Calculated properties

Zn2Ga2O5 (R3m), interstitial Zn by the study of a defect (r2SCAN, against HSE06's band edges) => energy of formation of the defect with the Fermi energy at the gap centre, in the growth limit that favours it 0.52 eV, ΔEf of the interstitial (EF at mid-gap, μ of the pure element) 0.52 eV
Be2GeSiN4 (I-4), Zn on Si's site by the study of a defect (r2SCAN, against HSE06's band edges, with one trapped carrier's self-interaction removed) => energy of formation of the defect with the Fermi energy at the gap centre, in the growth limit that favours it 3.12 eV
bismuth(III) selenide (C2/m), point defect Gaᵢ by the study of a defect (r2SCAN+rVV10, against HSE06's band edges) => energy of formation of the defect with the Fermi energy at the gap centre, in the growth limit that favours it 0.56 eV, ΔEf of the interstitial (EF at mid-gap, μ of the pure element) -0.74 eV
CuAu-ordered InGaSb₂, point defect Sn_Sb by the study of a defect (r2SCAN+rVV10, against HSE06's band edges) => energy of formation of the defect with the Fermi energy at the gap centre, in the growth limit that favours it 0.31 eV
Bi4V2O11 (P21/c), Ti on V's site by the study of a defect (r2SCAN, against HSE06's band edges) => energy of formation of the defect with the Fermi energy at the gap centre, in the growth limit that favours it 0.86 eV
Rb4SnO3 (Pbca), Kr on Rb's site by the study of a defect (r2SCAN+rVV10, against HSE06's band edges, with one trapped carrier's self-interaction removed) => energy of formation of the defect with the Fermi energy at the gap centre, in the growth limit that favours it 0.59 eV
In₂AlSb₃ (I4̄m2), point defect Cᵢ by the study of a defect (r2SCAN+rVV10, against HSE06's band edges) => energy of formation of the defect with the Fermi energy at the gap centre, in the growth limit that favours it 4.07 eV, ΔEf of the interstitial (EF at mid-gap, μ of the pure element) 4.07 eV
Ca4GeN4 (P21/c), interstitial Fe by the study of a defect (r2SCAN, against HSE06's band edges) => energy of formation of the defect with the Fermi energy at the gap centre, in the growth limit that favours it 2.30 eV, ΔEf of the interstitial (EF at mid-gap, μ of the pure element) 1.85 eV
Al₇BN₈ (Cm), point defect Sᵢ by the study of a defect (r2SCAN, against HSE06's band edges) => energy of formation of the defect with the Fermi energy at the gap centre, in the growth limit that favours it 4.22 eV, ΔEf of the interstitial (EF at mid-gap, μ of the pure element) 3.63 eV
indium monosulfide (I4/mmm), point defect Asᵢ by the study of a defect (r2SCAN, against HSE06's band edges) => energy of formation of the defect with the Fermi energy at the gap centre, in the growth limit that favours it 2.83 eV, ΔEf of the interstitial (EF at mid-gap, μ of the pure element) 2.18 eV
perfluoroethane (C2/m), point defect Fᵢ by the study of a defect (r2SCAN+rVV10, against HSE06's band edges) => energy of formation of the defect with the Fermi energy at the gap centre, in the growth limit that favours it 3.43 eV, ΔEf of the interstitial (EF at mid-gap, μ of the pure element) 0.89 eV
zinc-blende InP (F-43m), interstitial F by the study of a defect (r2SCAN, against HSE06's band edges) => energy of formation of the defect with the Fermi energy at the gap centre, in the growth limit that favours it 1.00 eV, ΔEf of the interstitial (EF at mid-gap, μ of the pure element) -2.48 eV
ferroelectric orthorhombic hafnia, point defect Liᵢ by the study of a defect (r2SCAN, against HSE06's band edges, with one trapped carrier's self-interaction removed) => energy of formation of the defect with the Fermi energy at the gap centre, in the growth limit that favours it 0.26 eV, ΔEf of the interstitial (EF at mid-gap, μ of the pure element) -0.27 eV
Y₄C₇ (P2₁/c), point defect Liᵢ by the study of a defect (r2SCAN, against HSE06's band edges) => energy of formation of the defect with the Fermi energy at the gap centre, in the growth limit that favours it 0.21 eV, ΔEf of the interstitial (EF at mid-gap, μ of the pure element) 0.21 eV
CdIn₄Sb₄Se (R3m), point defect Brᵢ by the study of a defect (r2SCAN+rVV10, against HSE06's band edges) => energy of formation of the defect with the Fermi energy at the gap centre, in the growth limit that favours it 1.66 eV, ΔEf of the interstitial (EF at mid-gap, μ of the pure element) 0.36 eV
Sr2Bi2Se5 (P-3m1), interstitial Na by the study of a defect (r2SCAN+rVV10, against HSE06's band edges) => energy of formation of the defect with the Fermi energy at the gap centre, in the growth limit that favours it 0.24 eV, ΔEf of the interstitial (EF at mid-gap, μ of the pure element) -1.71 eV
Ca₂ZrO₄ (Pbam), point defect Sᵢ by the study of a defect (r2SCAN, against HSE06's band edges) => energy of formation of the defect with the Fermi energy at the gap centre, in the growth limit that favours it 3.73 eV, ΔEf of the interstitial (EF at mid-gap, μ of the pure element) 2.94 eV
Ga₃AlP₄ (I4̄2m), point defect Znᵢ by the study of a defect (r2SCAN, against HSE06's band edges) => energy of formation of the defect with the Fermi energy at the gap centre, in the growth limit that favours it 2.67 eV, ΔEf of the interstitial (EF at mid-gap, μ of the pure element) 2.67 eV
Mg₃CdSe₄ (P4̄3m), point defect Na_Cd by the study of a defect (r2SCAN+rVV10, against HSE06's band edges, with one trapped carrier's self-interaction removed) => energy of formation of the defect with the Fermi energy at the gap centre, in the growth limit that favours it 0.65 eV
pentafluorophenylsilver (P1̄), point defect B_C by the study of a defect (r2SCAN+rVV10, against HSE06's band edges) => energy of formation of the defect with the Fermi energy at the gap centre, in the growth limit that favours it 4.03 eV
Ag₃SbS₄ (Pmn2₁), point defect P_S by the study of a defect (r2SCAN, against HSE06's band edges) => energy of formation of the defect with the Fermi energy at the gap centre, in the growth limit that favours it 3.05 eV
4H-tin(IV) sulfide, point defect Co_Sn by the study of a defect (r2SCAN+rVV10, against HSE06's band edges) => energy of formation of the defect with the Fermi energy at the gap centre, in the growth limit that favours it 1.08 eV
ScAl₃N₄ (Cm), point defect Cd_Al by the study of a defect (r2SCAN, against HSE06's band edges) => energy of formation of the defect with the Fermi energy at the gap centre, in the growth limit that favours it 1.96 eV
BiSbTe₃ (P2/m), point defect Niᵢ by the study of a defect (r2SCAN+rVV10, against HSE06's band edges) => energy of formation of the defect with the Fermi energy at the gap centre, in the growth limit that favours it 1.20 eV, ΔEf of the interstitial (EF at mid-gap, μ of the pure element) 0.70 eV
Cu₂HgSiS₄ (Pmn2₁), point defect Co_Cu by the study of a defect (r2SCAN, against HSE06's band edges) => energy of formation of the defect with the Fermi energy at the gap centre, in the growth limit that favours it 0.51 eV
calcium orthostannate (Pbam), point defect Ti_Sn by the study of a defect (r2SCAN, against HSE06's band edges, with one trapped carrier's self-interaction removed) => energy of formation of the defect with the Fermi energy at the gap centre, in the growth limit that favours it 0.49 eV
Ag6SiO4(SO4) (I41/amd), Co on Si's site by the study of a defect (r2SCAN, against HSE06's band edges) => energy of formation of the defect with the Fermi energy at the gap centre, in the growth limit that favours it 1.24 eV, ΔHf of the defect at EF = E_VBM + Eg/2 on its energetically preferred site, in its most favorable growth limit 1.24 eV
Zn₄Ta₂O₉ (P3̄c1), point defect Se_Ta by the study of a defect (r2SCAN, against HSE06's band edges) => energy of formation of the defect with the Fermi energy at the gap centre, in the growth limit that favours it 1.34 eV
HgBeTe₂ (I4̄2d), point defect K_Hg by the study of a defect (r2SCAN+rVV10, against HSE06's band edges, with one trapped carrier's self-interaction removed) => energy of formation of the defect with the Fermi energy at the gap centre, in the growth limit that favours it 1.33 eV
Zn₂Ti₃O₈ (P6₃mc), point defect Ga_Ti by the study of a defect (r2SCAN, against HSE06's band edges, with one trapped carrier's self-interaction removed) => energy of formation of the defect with the Fermi energy at the gap centre, in the growth limit that favours it 0.78 eV
KSi₂P₃ (C2/c), point defect Sb_Si by the study of a defect (r2SCAN, against HSE06's band edges) => energy of formation of the defect with the Fermi energy at the gap centre, in the growth limit that favours it 1.17 eV
Bi2O2Te (I4/mmm), interstitial P by the study of a defect (r2SCAN, against HSE06's band edges) => energy of formation of the defect with the Fermi energy at the gap centre, in the growth limit that favours it 7.00 eV, ΔEf of the interstitial (EF at mid-gap, μ of the pure element) 2.63 eV